barium disilicate (BaSi$_2$O$_5$) [C2/c] by DFT-r2SCAN → high-frequency edge of the phonon DOS 1182 cm^-1, phonon band centre 473 cm^-1, equivalent Debye temperature for the first phonon frequency moment 907 K, largest phonon band gap 160 cm^-1, vibrational zero-point energy 88.0 meV per atom, specific heat capacity at constant volume c$_V$ (T = 298 K) 0.483 J/(g K)
ordered CuIn$_{0.5}$Al$_{0.5}$S$_2$ [I$\bar{4}$] by DFT-r2SCAN → high-frequency edge of the phonon DOS 450 cm^-1, highest zone-center longitudinal optical phonon frequency 450 cm^-1, phonon band centre 220 cm^-1, equivalent Debye temperature for the first phonon frequency moment 422 K, largest phonon band gap 58 cm^-1, vibrational zero-point energy 41.0 meV per atom
AgSn$_2$As$_3$ [Cc] by r²SCAN+rVV10 (remark: may be too low, without LO-TO splitting) → high-frequency edge of the phonon DOS 237 cm^-1
K$_2$Pb$_2$Ge$_2$O$_7$ [P$\bar{3}$] by DFT-r2SCAN → high-frequency edge of the phonon DOS 902 cm^-1, highest zone-center longitudinal optical phonon frequency 902 cm^-1, phonon band centre 300 cm^-1, equivalent Debye temperature for the first phonon frequency moment 576 K, largest phonon band gap 205 cm^-1, vibrational zero-point energy 55.9 meV per atom
SrNiGe2 [Cmcm] by DFT-r2SCAN → high-frequency edge of the phonon DOS 244 cm^-1, phonon band centre 146 cm^-1, equivalent Debye temperature for the first phonon frequency moment 281 K, largest phonon band gap 0 cm^-1, vibrational zero-point energy 27.2 meV per atom, specific heat capacity at constant volume c$_V$ (T = 298 K) 0.327 J/(g K)
ordered Mg$_{0.25}$Cd$_{0.75}$O [P$\bar{4}$3m] by DFT-r2SCAN → high-frequency edge of the phonon DOS 559 cm^-1, highest zone-center longitudinal optical phonon frequency 554 cm^-1, phonon band centre 292 cm^-1, equivalent Debye temperature for the first phonon frequency moment 560 K, largest phonon band gap 83 cm^-1, vibrational zero-point energy 54.3 meV per atom
Ir6Sn5B2 [P-62m] by DFT-r2SCAN → high-frequency edge of the phonon DOS 659 cm^-1, phonon band centre 193 cm^-1, equivalent Debye temperature for the first phonon frequency moment 370 K, largest phonon band gap 230 cm^-1, vibrational zero-point energy 35.9 meV per atom, specific heat capacity at constant volume c$_V$ (T = 298 K) 0.166 J/(g K)
ordered Mg$_{0.5}$Cd$_{0.5}$SiP$_2$ [I$\bar{4}$] by DFT-r2SCAN → high-frequency edge of the phonon DOS 512 cm^-1, highest zone-center longitudinal optical phonon frequency 512 cm^-1, phonon band centre 281 cm^-1, equivalent Debye temperature for the first phonon frequency moment 539 K, largest phonon band gap 51 cm^-1, vibrational zero-point energy 52.2 meV per atom
EuMnSbF [P4/nmm] by DFT-r2SCAN (remark: may be too low, without LO-TO splitting) → high-frequency edge of the phonon DOS 269 cm^-1
CuGa2Cl8 [P21/c] by r²SCAN+rVV10 → high-frequency edge of the phonon DOS 444 cm^-1, highest zone-center longitudinal optical phonon frequency 444 cm^-1, phonon band centre 179 cm^-1, equivalent Debye temperature for the first phonon frequency moment 343 K, largest phonon band gap 68 cm^-1, vibrational zero-point energy 33.3 meV per atom
Pb$_{15}$TiO$_{17}$ [Pmm2] by r²SCAN+rVV10 → high-frequency edge of the phonon DOS 846 cm^-1, highest zone-center longitudinal optical phonon frequency 791 cm^-1, phonon band centre 236 cm^-1, equivalent Debye temperature for the first phonon frequency moment 452 K, largest phonon band gap 102 cm^-1, vibrational zero-point energy 43.9 meV per atom
digallium trisulfide (Ga$_2$S$_3$) [I4$_1$md] by r²SCAN+rVV10 → high-frequency edge of the phonon DOS 418 cm^-1, highest zone-center longitudinal optical phonon frequency 414 cm^-1, phonon band centre 229 cm^-1, equivalent Debye temperature for the first phonon frequency moment 440 K, largest phonon band gap 23 cm^-1, vibrational zero-point energy 42.7 meV per atom; vs experiment: Ga2S3 (γ, F-43m): zone-centre LO phonon 10.8 THz (298 K, infrared reflectivity)